Computed values

1. niobium copper germanide NbCuGe [Pnma]: r2SCAN ρλ figure of merit along the worst transport axis 82.4 ×10⁻¹⁶ Ω m²
2. zirconium titanium palladium phosphide ZrTi2Pd4P4 [Pm]: r2SCAN ρλ figure of merit along the worst transport axis 178 ×10⁻¹⁶ Ω m²
3. scandium iron platinum silicide Sc2FePt3Si4 [P-4m2]: r2SCAN ρλ figure of merit along the worst transport axis 41.5 ×10⁻¹⁶ Ω m²
4. intermetallic TiNiPt3 [C2/m]: r2SCAN ρλ figure of merit along the worst transport axis 20.6 ×10⁻¹⁶ Ω m², spin polarization of the current 29 %
5. Ca4Pd [I41/amd]: r2SCAN ρλ figure of merit along the worst transport axis 29.2 ×10⁻¹⁶ Ω m²
6. S2Se3Y6 [C2/m]: r2SCAN ρλ figure of merit along the worst transport axis 38.0 ×10⁻¹⁶ Ω m²
7. sodium thallium manganese iodide NaTlMn2I8 [P-3]: r2SCAN+U+rVV10 ρλ figure of merit along the worst transport axis 309 ×10⁻¹⁶ Ω m², spin polarization of the current 100 %
8. intermetallic Sc2Ga3Sn3 [Pmmm]: r2SCAN ρλ figure of merit along the worst transport axis 16.4 ×10⁻¹⁶ Ω m²
9. intermetallic Ba4Sr5Ca3 [P-1]: r2SCAN ρλ figure of merit along the worst transport axis 193 ×10⁻¹⁶ Ω m², spin polarization of the current 47 %
10. calcium zirconium tantalum nitride Ca3Zr2TaN6 [C2/m]: r2SCAN ρλ figure of merit along the worst transport axis 26.3 ×10⁻¹⁶ Ω m²
11. calcium europium iridium oxide Ca2EuIrO6 [R-3]: r2SCAN ρλ figure of merit along the worst transport axis 75.5 ×10⁻¹⁶ Ω m², spin polarization of the current 100 %
12. Ba2Au6Sn3 [P-62m]: r2SCAN ρλ figure of merit along the worst transport axis 26.3 ×10⁻¹⁶ Ω m²
13. Sc5PdIn4 [P4/mmm]: r2SCAN ρλ figure of merit along the worst transport axis 21.8 ×10⁻¹⁶ Ω m², spin polarization of the current 4 %
14. platinum indium antimonide Pt12InSb3 [Fmm2]: r2SCAN ρλ figure of merit along the worst transport axis 93.1 ×10⁻¹⁶ Ω m²
15. scandium zirconium ruthenium telluride Sc3Zr3RuTe2 [P-62m]: r2SCAN ρλ figure of merit along the worst transport axis 84.4 ×10⁻¹⁶ Ω m²
16. intermetallic Zr2Pd3Au2 [C2/m]: r2SCAN ρλ figure of merit along the worst transport axis 29.6 ×10⁻¹⁶ Ω m²
17. barium calcium gold germanide BaCaAu2Ge2 [P-3m1]: r2SCAN ρλ figure of merit along the worst transport axis 26.3 ×10⁻¹⁶ Ω m²
18. ordered Ta1.5Nb1.5Ir [Pmm2]: r2SCAN ρλ figure of merit along the worst transport axis 16.7 ×10⁻¹⁶ Ω m²
19. intermetallic ScZnSn [P63/mmc]: r2SCAN ρλ figure of merit along the worst transport axis 20.2 ×10⁻¹⁶ Ω m²
20. CaY2Bi2 [P4/mbm]: r2SCAN+rVV10 ρλ figure of merit along the worst transport axis 84.4 ×10⁻¹⁶ Ω m²
21. La3Ni8Au [R3m]: r2SCAN ρλ figure of merit along the worst transport axis 36.3 ×10⁻¹⁶ Ω m², spin polarization of the current -25 %
22. intermetallic Ba2MgZn3Sn4 [P-4m2]: r2SCAN ρλ figure of merit along the worst transport axis 183 ×10⁻¹⁶ Ω m²
23. intermetallic NiRhIr [I4mm]: r2SCAN ρλ figure of merit along the worst transport axis 4.76 ×10⁻¹⁶ Ω m²
24. intermetallic Ag7Al [P4/mmm]: r2SCAN ρλ figure of merit along the worst transport axis 10.5 ×10⁻¹⁶ Ω m²
25. SmPdGa [Pnma]: r2SCAN ρλ figure of merit along the worst transport axis 26.7 ×10⁻¹⁶ Ω m²
26. intermetallic Sr3Mg2Cu4 [C2/m]: r2SCAN ρλ figure of merit along the worst transport axis 36.1 ×10⁻¹⁶ Ω m²
27. intermetallic TaPt [P4/mmm]: r2SCAN ρλ figure of merit along the worst transport axis 9.82 ×10⁻¹⁶ Ω m²
28. intermetallic ScTi2Zn6 [P6/mmm]: r2SCAN ρλ figure of merit along the worst transport axis 24.7 ×10⁻¹⁶ Ω m²
29. silver gold fluoride Ag4AuF [P4/mmm]: r2SCAN ρλ figure of merit along the worst transport axis 62.7 ×10⁻¹⁶ Ω m²
30. InP3 (indium triphosphide) [R-3m]: r2SCAN ρλ figure of merit along the worst transport axis 93.4 ×10⁻¹⁶ Ω m²
31. intermetallic Sr2Au3Sn [Imm2]: r2SCAN ρλ figure of merit along the worst transport axis 23.4 ×10⁻¹⁶ Ω m²
32. Nb3Fe8Pt [P3m1]: r2SCAN ρλ figure of merit along the worst transport axis 20.3 ×10⁻¹⁶ Ω m², spin polarization of the current 1 %